When the reaction Ru(EtCp)2 → C14H17Ru* + H* (by C-H scission; Ru(EtCp)2 = bis(ethylcyclopentadienyl)ruthenium) on clean ruthenium (10-10) surface (0.92 nm² cell, gas at 10 Pa) is calculated with transition-state theory on r2SCAN+rVV10 (remark: this method missed its lab check on sticking probabilities; crowded by its periodic images; its electronic state is in doubt; r2SCAN+rVV10's magnetism here may be an artefact), the log10 of the rate constant of the reverse reaction in s⁻¹ at 250 °C is 6.4 and the log10 of the reactive sticking probability at 250 °C is 0.0.
We ran transition-state theory on optB88-vdW//r2SCAN+rVV10 on the reaction MoF6 → MoF5* + F* at a full inhibitor layer of acetic acid (bound by AcOH → C2H3O2* + ½ H2; 5.6 per nm²) on clean (100)-oriented TiN surface (1.78 nm² cell, gas at 10 Pa) (remark: not checked against measurements; each molecule is taken to wait as the bound ion; from a constrained structure, not a true saddle; other bonds change too; the inhibitors move aside, over an unknown barrier; the top may be a constrained point on the way into the layer; with estimated vibrations) and found that its log10 of the rate constant of the reverse reaction in s⁻¹ at 400 °C is 1.9.
When the reaction C8H17S* → C8H17* + S* at a full inhibitor layer of 1-octanethiol (bound by OctSH → C8H17S* + ½ H2; 5.9 per nm²) on clean molybdenum (110) surface (1.54 nm² cell) is calculated with transition-state theory on r2SCAN+rVV10 (remark: this method missed its lab check on layers' densities and losses; the products may lie far above their lowest places; with estimated vibrations), the log10 of the rate constant of the reverse reaction in s⁻¹ at 250 °C is 8.3.
We ran transition-state theory on ωB97M-V//r2SCAN+rVV10 on the reaction [C2H5O]* + Hf(NEtMe)4 → NEtMe* + [C2H5O]Hf(NEtMe)3 (Hf(NEtMe)4 = tetrakis(ethylmethylamido)hafnium) at a full inhibitor layer of ethanol (bound by EtOH + OH* → C2H5O* + H2O; 5.9 per nm²), less one molecule per cell, on amorphous HfO2 surface bearing 6.7 OH groups per nm² (1.19 nm² cell, gas at 10 Pa) (remark: not checked against measurements; from a constrained structure, not a true saddle; one patch of a glass that a learned potential made; with estimated vibrations) and found that its log10 of the rate constant of the reverse reaction in s⁻¹ at 250 °C is -1.0 and its log10 of the reactive sticking probability at 250 °C is -17.3.
When the reaction RuO4 → RuO3* + O* on tungsten (110) surface with an ordered (2×1) oxygen adlayer in three-fold hollows at half-monolayer coverage (1.13 nm² cell, gas at 10 Pa) is calculated with transition-state theory on rev-vdW-DF2//r2SCAN+rVV10 (remark: this method missed its lab check on sticking probabilities; a higher saddle may lie on the way; a lower path may exist; other bonds change too), the log10 of the rate constant of the reverse reaction in s⁻¹ at 250 °C is 10.7.
We ran transition-state theory on optB88-vdW//r2SCAN+rVV10 on the reaction C8H17S* + H2 → OctSH + H* at a full inhibitor layer of 1-octanethiol (bound by OctSH → C8H17S* + ½ H2; 6.1 per nm²) on clean copper (111) surface (1.48 nm² cell, gas at 10 Pa) (remark: r2SCAN+rVV10 missed its lab check on layers' densities and losses; a higher saddle may lie on the way) and found that its log10 of the rate constant of the reverse reaction in s⁻¹ at 250 °C is 10.0 and its log10 of the reactive sticking probability at 250 °C is -20.0.
When the reaction [C2H5O]* + Hf(NMe2)4 → NMe2* + [C2H5O]Hf(NMe2)3 (Hf(NMe2)4 = tetrakis(dimethylamido)hafnium) at a full inhibitor layer of ethanol (bound by EtOH + OH* → C2H5O* + H2O; 5.7 per nm²), less one molecule per cell, on OH-terminated wz-CoO(0001), 5.7 bridge-bonded OH per nm², a model for cobalt's native oxide (1.40 nm² cell, gas at 10 Pa) is calculated with transition-state theory on r2SCAN+rVV10 (remark: not checked against measurements; from a constrained structure, not a true saddle; in the adsorbed product the ligand only bridges to the surface; other bonds change too; with estimated vibrations), the log10 of the rate constant of the reverse reaction in s⁻¹ at 250 °C is 7.2.
When the reaction Ru(C5H5)* + H2 → RuH(C5H5)* + H* (with that H on an atom that held the fragment) on amorphous Al2O3 with 7.2 OH per nm², carrying the product of O-H* + RuCp2 → O-Ru(C5H5)* + CpH (1.11 nm² cell, gas at 10 Pa) is calculated with transition-state theory on HSE06-D3(BJ)//r2SCAN+rVV10 (remark: not checked against measurements; one patch of a glass that a learned potential made; the slab has a lower form), the log10 of the rate constant of the reverse reaction in s⁻¹ at 250 °C is 7.0.